r²SCAN+rVV10 run on Pm-3m FeRh(111)/P63/mmc InSe(0001) junction finished: closest atomic contact across the interface = 2.45 angstrom, interfacial dipole energy = 0.269 eV
r²SCAN+rVV10 run on I41/amd Mo2N(001)/P63mc InN(11-20) junction finished: closest atomic contact across the interface = 1.81 angstrom, interfacial dipole energy = -0.297 eV
r²SCAN+rVV10 with HSE06 band edges run on Fm-3m CaSe(100)/R-3c GaBO3(10-11) heterojunction finished: VBM of CaSe relative to GaBO3 = 3.27 eV, CBM of CaSe relative to GaBO3 = -0.189 eV
r²SCAN+rVV10 run on Ia-3 La2O3(110) on F-43m SiGe(110) finished: work per unit area to separate the interface into two free surfaces = 1.89 J/m^2, closest atomic contact across the interface = 1.70 angstrom, interfacial dipole energy = -3.70 eV
r²SCAN+rVV10 run on R-3c Ga2O3(0001) on I4/mmm Ca2ZnN2(001) finished: work per unit area to separate the interface into two free surfaces = 1.84 J/m^2, closest atomic contact across the interface = 1.87 angstrom, interfacial dipole energy = 1.11 eV
r2SCAN run on Ta2W2Re (I4/mmm, #139) finished: volume per atom = 16.4 Å³ per atom
r²SCAN+rVV10 run on Fm-3m KF(100)/Fm-3m MgSe(100) junction, lattice match 2 finished: work per unit area to separate the interface into two free surfaces = 0.376 J/m^2, closest atomic contact across the interface = 1.95 angstrom, interfacial dipole energy = -2.86 eV
r²SCAN+rVV10 run on P63mc BeO(11-20)/Fm-3m BaF2(110) junction finished: work per unit area to separate the interface into two free surfaces = 0.535 J/m^2, closest atomic contact across the interface = 1.59 angstrom, interfacial dipole energy = 1.61 eV
r²SCAN+rVV10 with HSE06 band edges run on P63/mmc Os(10-11) on P42/nmc ZrO2(001), fit 2 (remark: this method failed a lab check: a barrier's change between two metals on one substrate) finished: n-type barrier height = 1.72 eV, p-type barrier height = 3.97 eV
r²SCAN+rVV10 run on P-3m1 MgBr2(0001)/F-43m AlAs(110) junction finished: work per unit area to separate the interface into two free surfaces = 0.172 J/m^2, closest atomic contact across the interface = 3.73 angstrom, interfacial dipole energy = -0.0832 eV
r²SCAN+rVV10 with HSE06 band edges run on Pna21 MgSiN2(120)/P42/mnm SnO2(100) heterojunction, lattice match 3 finished: VBM of MgSiN2 relative to SnO2 = 1.01 eV, CBM of MgSiN2 relative to SnO2 = 3.75 eV
r2SCAN run on zinc-blende GaAs (F-43m) finished: bulk modulus B_0 = 72 GPa [experimental value: bulk modulus 75 GPa (cubic)]
r²SCAN+rVV10 run on Rh(001) on HfSiO4(101) (zircon structure) (remark: this method failed a lab check: a work of adhesion's change between two substrates) finished: reversible work per unit area to separate the interface into two free surfaces = 1.87 J/m^2, min(W_sep, 2γ_metal) = 1.87 J/m^2, angle of contact = 113 degrees
PBEsol run on Pt3InSn (R-3m), partner: GaN(10-10) finished: work of adhesion to the (10−10) surface of GaN using the PBEsol functional = 1.05 J/m^2
r²SCAN+rVV10 with HSE06 band edges run on Pnnm RuP2(001)/Pna21 ZnSiN2(120) heterojunction finished: VBM of RuP2 relative to ZnSiN2 = 2.12 eV, CBM of RuP2 relative to ZnSiN2 = -1.72 eV
r2SCAN run on Au3Mn on amorphous HfO2 (remark: a learned potential made the glass) finished: vacuum work function of the electrode cleaved from the insulator = 4.80 eV, unrelaxed interfacial separation energy per unit area = 0.762 J/m^2